PBE0-D3(BJ) run on gas-phase reaction Sr(thd)2 → Sr(thd) + thd, thd: 2,2,6,6-tetramethyl-3,5-heptanedionato finished: Sr-O internuclear distance to the outgoing ligand in the undissociated reactant = 2.367 Å, sum of Wiberg-Mayer bond orders to the leaving ligand = 0.28, q_Bader(leaving ligand) in the reactant = -0.85 e, electronic dissociation energy to frozen fragments = 533 kJ/mol
PBE0-D3(BJ) run on gas-phase reaction Sr(acac)2 → Sr(acac) + acac, acac: acetylacetonato finished: Sr-O internuclear distance to the outgoing ligand in the undissociated reactant = 2.374 Å, sum of Wiberg-Mayer bond orders to the leaving ligand = 0.28, q_Bader(leaving ligand) in the reactant = -0.86 e, electronic dissociation energy to frozen fragments = 539 kJ/mol
PBE0-D3(BJ) run on gas-phase reaction Sr(dmae)2 → Sr(dmae) + dmae, dmae: 2-dimethylaminoethoxo finished: Sr-O internuclear distance to the outgoing ligand in the undissociated reactant = 2.246 Å, Sr-N internuclear distance to the outgoing ligand in the undissociated reactant = 2.700 Å, sum of Wiberg-Mayer bond orders to the leaving ligand = 0.36, q_Bader(leaving ligand) in the reactant = -0.80 e, electronic dissociation energy to frozen fragments = 446 kJ/mol
PBE0-D3(BJ) run on gas-phase reaction Sr(OMe)2 → Sr(OMe) + OMe finished: Sr-O internuclear distance to the outgoing ligand in the undissociated reactant = 2.150 Å, sum of Wiberg-Mayer bond orders to the leaving ligand = 0.32, inverse compliance constant of the breaking bond = 198 N/m, q_Bader(leaving ligand) in the reactant = -0.82 e, electronic dissociation energy to frozen fragments = 371 kJ/mol